DFT results

r²SCAN gives orthorhombic PrAu₂In₄ (space group Pnma, orthorhombic) a unscreened plasma energy of free electrons of 3.23 eV, a least unscreened plasma energy over polarisations of 2.52 eV, a lowest plasmon of 11.71 eV, a plasmonic quality −ε1/ε2 at 633 nm of 0.06, a sunlight absorbed by an opaque piece of 36 % and a daylight through a 10 nm film of 13 %.
r²SCAN gives Mg4Ag2In3 (space group P-1) a unscreened plasma energy of free electrons of 7.04 eV, a least unscreened plasma energy over polarisations of 6.43 eV, a lowest plasmon of 10.95 eV, a plasmonic quality −ε1/ε2 at 633 nm of 0.96, a sunlight absorbed by an opaque piece of 17 % and a daylight through a 10 nm film of 16 %.
r²SCAN predicts that cubic Pt₃Au (space group Pm-3m, cubic) has a unscreened plasma energy of free electrons of 7.03 eV, a plasmonic quality −ε1/ε2 at 633 nm of 0.92, a sunlight absorbed by an opaque piece of 23 %, a daylight through a 10 nm film of 21 % and a mean interband ε2 from 800 to 2500 nm of 50.
r²SCAN predicts that SrMg9Ir2 (space group I41/amd) has a unscreened plasma energy of free electrons of 3.02 eV, a least unscreened plasma energy over polarisations of 2.88 eV, a lowest plasmon of 10.99 eV, a plasmonic quality −ε1/ε2 at 633 nm of 0.54, a sunlight absorbed by an opaque piece of 31 % and a daylight through a 10 nm film of 26 %.
r²SCAN predicts that tetragonal Fe₆RhIr (space group P4/mmm, tetragonal) has a unscreened plasma energy of free electrons of 5.27 eV, a sunlight absorbed by an opaque piece of 39 %, a daylight through a 10 nm film of 20 %, a width of hyperbolic range of 0.00 eV and a mean interband ε2 from 800 to 2500 nm of 37.
r2SCAN+rVV10 predicts that Ba4LaS5 (space group I4/m) has a unscreened plasma energy of free electrons of 2.53 eV, a least unscreened plasma energy over polarisations of 2.44 eV, a lowest plasmon of 1.19 eV, a width of clear window above plasmon of 2.08 eV, a sunlight absorbed by an opaque piece of 76 % and a daylight through a 10 nm film of 96 %.
r²SCAN predicts that BaIr3Zn2 (space group P6/mmm) has a unscreened plasma energy of free electrons of 3.75 eV, a least unscreened plasma energy over polarisations of 3.62 eV, a lowest plasmon of 12.53 eV, a plasmonic quality −ε1/ε2 at 633 nm of 0.39, a sunlight absorbed by an opaque piece of 34 % and a daylight through a 10 nm film of 21 %.
r²SCAN predicts that tetragonal MoRh₂Cu (space group I4/mmm, tetragonal) has a unscreened plasma energy of free electrons of 5.32 eV, a least unscreened plasma energy over polarisations of 5.09 eV, a lowest plasmon of 11.12 eV, a sunlight absorbed by an opaque piece of 36 %, a daylight through a 10 nm film of 11 % and a width of hyperbolic range of 0.00 eV.
r²SCAN gives tetragonal Ru₃AlSi₂ (space group P4/mmm, tetragonal) a unscreened plasma energy of free electrons of 6.25 eV, a least unscreened plasma energy over polarisations of 6.01 eV, a lowest plasmon of 1.60 eV, a width of clear window above plasmon of 0.00 eV, a sunlight absorbed by an opaque piece of 46 % and a daylight through a 10 nm film of 42 %.
r²SCAN gives Sc6Zn5 (space group Immm) a unscreened plasma energy of free electrons of 2.90 eV, a least unscreened plasma energy over polarisations of 2.84 eV, a lowest plasmon of 13.17 eV, a sunlight absorbed by an opaque piece of 47 %, a daylight through a 10 nm film of 30 % and a width of hyperbolic range of 0.00 eV.
r²SCAN gives trigonal Ba₂Ni₃CuSi₂ (space group P3m1, trigonal) a unscreened plasma energy of free electrons of 4.77 eV, a least unscreened plasma energy over polarisations of 1.27 eV, a lowest plasmon of 11.22 eV, a plasmonic quality −ε1/ε2 at 633 nm of 0.18, a sunlight absorbed by an opaque piece of 44 % and a daylight through a 10 nm film of 40 %.
r²SCAN gives hexagonal LaPt₄Zn (space group P-6m2, hexagonal) a unscreened plasma energy of free electrons of 3.86 eV, a least unscreened plasma energy over polarisations of 3.47 eV, a plasmonic quality −ε1/ε2 at 633 nm of 0.10, a sunlight absorbed by an opaque piece of 41 %, a daylight through a 10 nm film of 23 % and a width of hyperbolic range of 0.00 eV.
r²SCAN predicts that hexagonal ScTiAl₆ (space group P-6m2, hexagonal) has a unscreened plasma energy of free electrons of 3.76 eV, a least unscreened plasma energy over polarisations of 3.23 eV, a lowest plasmon of 16.13 eV, a sunlight absorbed by an opaque piece of 41 %, a daylight through a 10 nm film of 16 % and a width of hyperbolic range of 0.00 eV.
r²SCAN gives tetragonal Sr₂ZnIn (space group P4/mmm, tetragonal) a unscreened plasma energy of free electrons of 3.67 eV, a least unscreened plasma energy over polarisations of 2.93 eV, a lowest plasmon of 10.10 eV, a plasmonic quality −ε1/ε2 at 633 nm of 0.56, a sunlight absorbed by an opaque piece of 33 % and a daylight through a 10 nm film of 37 %.
r²SCAN gives orthorhombic BaPt₂Ga₂ (space group Fddd, orthorhombic) a unscreened plasma energy of free electrons of 2.47 eV, a least unscreened plasma energy over polarisations of 1.81 eV, a lowest plasmon of 12.04 eV, a sunlight absorbed by an opaque piece of 48 %, a daylight through a 10 nm film of 36 % and a width of hyperbolic range of 0.00 eV.
r²SCAN gives V5Co (space group Cmmm) a unscreened plasma energy of free electrons of 4.93 eV, a least unscreened plasma energy over polarisations of 3.94 eV, a lowest plasmon of 12.54 eV, a plasmonic quality −ε1/ε2 at 633 nm of 0.13, a sunlight absorbed by an opaque piece of 36 % and a daylight through a 10 nm film of 17 %.